We ran HSE06 on lithium at the zinc position neighboring a vacant indium site in ZnGaInO4 (space group P2/m) (ordered-cation cell, In site, coordination number 6 (O), d_avg = 2.19 Å, M = 1 μB (q = -1), M = 2 μB (q = -2), metastable at q = -1) (remark: may be a broken-symmetry spin state; one charge is never the lowest (negative U)) and found that its ΔQ (-1/-2) is 3.05 amu^½ Å and its maximum atomic displacement between charge states -1 and -2 is 0.18 Å.
When Rh_Ti substitutional defect in amorphous Ti42C17N41 (averaged over sites) is calculated with PBEsol on r2SCAN geometries (remark: not checked against measurements; a learned potential made the glass), the substitution energy with bulk Rh and bulk Ti as reference states is 3.61 eV.
When wurtzite AlN:B with 16.7% cation substitution and B columns running along the c axis (no applied stress, Al40B8N48 supercell, polarity inversion in 48 f.u. via the lowest-energy unconstrained route found) is calculated with PBEsol (remark: not checked against measurements), the polarization switching barrier is 87.5 meV per formula unit.
We ran RPBE on rescaled rev-vdW-DF2 geometries on Pt in place of one Mo atom 2.1 Å below the Mo(110) surface (remark: the same calculation in rev-vdW-DF2 missed its lab check on pure metals) and found that its reaction energy ΔE for host + Pt(s) → Pt-substituted host + Mo(s) is 0.39 eV and its E_seg (vs. equivalent site 4.4 Å deep, negative when this site is preferred) is 0.04 eV.
When the NiAl(110)/O-terminated α-quartz SiO2(0001) coincidence interface with Cu substituted on Al sites (substituting for Al 1.4 Å from the interface plane, one solute atom per 1.74 nm², matched at 15:8 surface cells, rotated by 30°, SiO2 strained by 2.9% and 0.8%) is calculated with r²SCAN (remark: not checked against measurements; an idealized interface, with no sites tried inside the SiO2; the partner has distorted), the impurity segregation energy with respect to a substitutional lattice site in bulk NiAl (negative if bound) is -0.16 eV.
We ran r2SCAN+rVV10 on m-HfO2 (space group P21/c) with uncompensated oxygen vacancies at 3.12% of oxygen sites (clamping: polar-phase (111) plane at 0% biaxial strain, orientation: lowest in energy for this phase, cell: Hf32O62) (remark: not checked against measurements; the monoclinic phase is strongly distorted) and found that its smallest pseudocubic lattice constant is 5.048 Å, its intermediate pseudocubic lattice constant is 5.160 Å and its longest edge of the pseudocubic cell is 5.366 Å.
We ran r2SCAN-D4//ωB97X-D3(BJ) on gaseous CH2Ph (name: benzyl radical) (remark: this method's mean absolute error is over its lab check's limit) and found that its electron affinity (adiabatic) is 0.79 eV.
When wurtzite ZnO containing 33.3 at.% magnesium relative to total cations ((0001) layer biaxially strained by -1%, one Zn32Mg16O48 quasirandom cell, no configurational averaging) is calculated with r2SCAN+rVV10 (remark: not checked against measurements), the thickness-extensional coupling factor squared, k_t² is 9.6 %.
When the reaction CCHCHC* → CHCHC* + C* on Ir(211) is calculated with r2SCAN+rVV10//rev-vdW-DF2 (remark: not checked against measurements), the ΔEr (each adsorbed species calculated separately) is -0.51 eV.
We ran transition-state theory on optB88-vdW//r2SCAN+rVV10 on the reaction [C5H9O2]* + Hf(NMe2)4 → NMe2* + [C5H9O2]Hf(NMe2)3* (Hf(NMe2)4 = tetrakis(dimethylamido)hafnium) at a full inhibitor layer of pivalic acid (bound by tBuCOOH → C5H9O2* + ½ H2; 3.8 per nm²) on clean Ru(0001) (A = 1.57 nm², P = 10 Pa) (remark: not checked against measurements; a chelated product may be lower; a product has no bond to the surface, and might desorb; with estimated vibrations) and found that its log10(net TOF / s⁻¹) at 150 °C, without competing reactions is -25.3, its log10(net TOF / s⁻¹) at 250 °C, without competing reactions is -21.8 and its log10(net TOF / s⁻¹) at 350 °C, without competing reactions is -19.3.
We ran r2SCAN+rVV10 on one CH4 molecule in organosilicate glass (SiCOH) with one methyl group to three Si (modelled as Si30C10O55H30) (at one cell's lowest site, centred 3.06 Å from the nearest atom of the undisturbed glass, closest contact H to H 2.83 Å, at rest) (remark: the glass is a bond-switching model) and found that its highest harmonic normal-mode frequency of the gas species with the glass network fixed is 3130 cm^-1, its harmonic wavenumber ν̃ of the 2nd highest guest mode in a rigid glass matrix is 3130 cm^-1, its 3rd highest harmonic frequency from the guest-only partial Hessian is 3120 cm^-1, its harmonic vibrational frequency of the guest's 4th highest mode with the glass atoms frozen is 3010 cm^-1, its harmonic vibrational frequency of the guest's 5th highest mode with the glass atoms frozen is 1540 cm^-1 and its harmonic vibrational frequency of the guest's 6th highest mode with the glass atoms frozen is 1540 cm^-1.
We ran r²SCAN on silicon atom in place of aluminum at the Σ5 [001](210) symmetric tilt grain boundary in L12 Al3Sc (replacing aluminum 1.3 Å from the grain-boundary plane, one solute atom for every 1.12 nm²) (remark: not checked against measurements) and found that its impurity segregation energy with respect to a substitutional lattice site in bulk Al3Sc (negative if bound) is -0.44 eV.